Calculated properties

Cs₂Th₂As₃ (P-3m1); rev-vdW-DF2; density ρ: 5.81 g/cm^3; energy above the lowest-energy combination of other phases: 72 meV per atom; density of states at the Fermi level: 0.38 per eV per atom
Zr₄Pt₂C₃ (P-3m1), (0001) face, slab: large; DFT (r2SCAN); ΔE_F* (r2SCAN): -0.10 eV
MnNiAl2 (R-3m); DFT (r2SCAN); K_0: 128 GPa
Ca2SeS (R3m); hybrid DFT (HSE06); calculated E_gap: 2.83 eV
Ba2PdO3 (Immm); DD-r2SCANH with spin-orbit coupling; calculated E_gap: 2.09 eV
Na₅TlC₁₂(BH₄)₂ (P-3m1); DFT (r2SCAN); density ρ: 2.53 g/cm^3; energy above the lowest-energy combination of other phases: 33 meV per atom; E_coh: 4.80 eV/atom; density of states at the Fermi level: 0.19 per eV per atom
Zr₅Si₃N (P6₃/mcm); DFT (r2SCAN); V/N: 16.9 Å3/atom
RbCuTe (P4/nmm), (001) face; r2SCAN+rVV10; surface energy σ: 0.18 J/m²
K₄Cu₂Te₂S (C2/c), (101) face; DFT (r2SCAN); surface energy σ: 0.22 J/m²
TiNb3Al8 (I4/mmm); DFT (r2SCAN) (remark: the magnetic order is undecided); net magnetic moment μ: 0.03 μB/atom
Y₂O₂(CN₂) (P-3m1); DFT (r2SCAN); heat of formation: -2.40 eV/atom
LaRuGe (P2₁/c), (100) face; DFT (r2SCAN); surface energy σ: 0.78 J/m²